Simulation summary

We ran r²SCAN+rVV10 on LaMnC (space group No. 129) and found that its calculated bandgap is 0.00 eV.